DFT results

LDA predicts that anatase TiO2 with 1 Sn for Ti in 16 formula units (stress-free, space group P-4m2, the ideal anatase cell's axes a ≤ b, single domain at 0 K and fixed strain) (remark: the same calculation in r2SCAN+rVV10 missed its lab check) has an effective k value along b over ±1 MV/cm of 50.8, a field-induced polarization along b at 1 MV/cm of 4.41 μC/cm² and an ESD at 1 MV/cm along b of 2.20 J/cm³.